With r²SCAN, we obtain for Lu4Pt7Ge6 (Im-3m, cubic) a V/N of 18 A^3/atom. Calculations on V2B2O5 (P-1, triclinic) with r2SCAN+U yield a theoretical density of 3.72 g/cm³. With r²SCAN, we obtain for TlMnRhSe3 (R3m, rhombohedral) a maximum atomic magnetic moment μ_max of 4.14 Bohr magnetons, a magnetization of 0.00 T and a magnetic energy difference ΔE = E_other − E_FM (lowest-energy other order) of -131 meV per magnetic atom. With r²SCAN, we obtain for YAsS (P21/m) a V/N of 21 A^3/atom. Calculations on MgSn2F6 (P2_1/c, monoclinic) with r²SCAN yield a shear modulus μ of 7 GPa and a Young's modulus of 17.6 GPa. With r²SCAN, we obtain for BeB2O4 (Cc, monoclinic) (NSP calculation) a shear modulus μ of 170 GPa and a Young's modulus of 412 GPa. With GGA-PBE, we obtain for RbY2F7 (Fd-3m, cubic) an enthalpy of formation of -3.8 eV/atom. Calculations on Cs2MnI6 (Fm-3m, cubic) with GGA-PBE yield a V/N of 45 A^3/atom. With GGA-PBE, we obtain for Rb2ZrSe3 (Cmc2_1, orthorhombic) a V/N of 36 A^3/atom. Calculations on half-Heusler LiCdP with r2SCAN+rVV10 yield a net magnetic moment μ of 0.0 μ_B/atom. With r²SCAN, we obtain for Cs3PrS3 (C2/m, monoclinic) a V/N of 43 A^3/atom. Calculations on NaIrSe2 (P-3m1, trigonal) with r2SCAN+rVV10 yield a net magnetic moment μ of 0.0 μ_B/atom. Calculations on Li2PtO3 (C2/m, monoclinic) with r²SCAN yield an ε_∞ (r2SCAN) of 5.04. With GGA-PBE, we obtain for Pd2AuHg (Fm-3m, cubic) a theoretical density of 14.64 g/cm³, an energy relative to competing phases of -29 meV per atom, a cohesion energy of 2.83 eV/atom and a total density of states (TDOS) at E_F of 0.33 per eV per atom. With r2SCAN+rVV10, we obtain for KInTe2 (I-42d, tetragonal) an enthalpy of formation of -0.8 eV/atom. Calculations on spinel CdCr2O4 (Fd-3m) with r²SCAN yield a computed minimum vertical gap between the valence and conduction bands of 2.36 eV. With r2SCAN+U, we obtain for hexagonal La2O3 an enthalpy of formation of -3.8 eV/atom. Experiment gives it a formation enthalpy of -1793.7 kJ/mol (A-type hexagonal). Calculations on TlAgF3 (I4/mcm) with r²SCAN yield a theoretical density of 7.44 g/cm³, a cohesion energy of 3.12 eV/atom and a total density of states (TDOS) at E_F of 0.23 per eV per atom. With HSE, we obtain for Li2HfF6 (P-31m) an enthalpy of formation of -3.6 eV/atom. With r²SCAN, we obtain for Zr4C3N (P63/mmc) an enthalpy of formation of -1.2 eV/atom. With r2SCAN linear response, we obtain for CaMnAs2 (P2_1/m, monoclinic) a Curie-Weiss temperature from linear response of -2766 K. With r2SCAN+D4, we obtain for P2S8 (P1, triclinic) a computed minimum vertical gap between the valence and conduction bands of 1.89 eV. With r2SCAN+U linear response, we obtain for Cr5F13 (C2/m) (transition: Néel) a Néel temperature in the mean-field approximation (linear response) of 963 K, a Curie-Weiss temperature from linear response of -539 K and a magnon bandwidth from linear-response theory of 85 meV. With diffusion Monte Carlo on cohesion (with LDA's fixed nodes), we obtain for RbBrF2 (I4/mcm) a DMC atomization energy per atom of 2.66 eV/atom. Calculations on Na7LiCaAs (P4/nmm, tetragonal) with GGA-PBE yield a computed VBM–CBM gap of 0.0 eV. With r2SCAN+U, we obtain for MgNi4O5 (R-3m) a net magnetic moment μ of 0.0 μ_B/atom. Calculations on LiBaYSe3 (P2_1/m, monoclinic) with r2SCAN+rVV10 yield a computed VBM–CBM gap of 1.8 eV. With r²SCAN, we obtain for MoAlSi (P3_112, trigonal) an enthalpy of formation of -0.4 eV/atom. With GGA-PBE, we obtain for Li10Be2O7 (P-1) a theoretical density of 2.11 g/cm³, an energy relative to competing phases of 45 meV per atom and a cohesion energy of 4.37 eV/atom. With r2SCAN+rVV10, we obtain for ScOBr (Pmmn, orthorhombic) a static dielectric constant κ of 9. Calculations on Hf3Sn2Se8 (R-3m) with r2SCAN+rVV10 yield an exfoliation energy (E_exf) of 16.8 meV/Å^2. Calculations on Na2Mn3F12 (Cmm2) with r2SCAN+U (remark: the magnetic order is undecided) yield a maximum atomic magnetic moment μ_max of 4.09 Bohr magnetons, a magnetization of 0.58 T and a magnetic energy difference ΔE = E_other − E_FM (lowest-energy other order) of 0.0 meV per magnetic atom.